Simulation summary

HSE06 predicts that C on O's site near the interface of amorphous SiO2 on amorphous InGaZnO4 (5.4 Å into the amorphous InGaZnO4 from interface 1) (remark: one site in one model; the glass itself may hold the carrier; includes a wider rearrangement of the stack; a lower state of another sort isn't counted; an unsure charge correction; its depth differs with its charge; this method missed its lab check) has a +6/+4 CTL referenced to the VBM of amorphous InGaZnO4 of 2.27 eV.
HSE06 predicts that an O vacancy with added NH near the a-Al2O3/a-InGaZnO4 interface (0.7 Å into the a-InGaZnO4 from interface 2) (remark: one site in one model; the glass itself may hold the carrier; the passivant doesn't stay bonded at the defect; includes a wider rearrangement of the stack; an unsure charge correction; this method missed its lab check) has a +6/+2 CTL referenced to the VBM of amorphous InGaZnO4 of 0.98 eV.